Ti5W (Amm2)
functional: PBEsol
average volume per atom: 16.2 Å^3/atom

orthorhombic Sc6ZrTa (Pmm2)
functional: HSE06
D(E) averaged from about 0.2 eV below to about 0.2 eV above E_F: 0.916 states/eV per atom

cyclododecasulfur (sulphur)
functional: vdW-DF-cx
calculated minimum direct energy gap: 2.305 eV

rhombohedral Fe3Co2Al3 (R3m), at 3 GPa
functional: PBEsol
average volume per atom: 11.0 Å^3/atom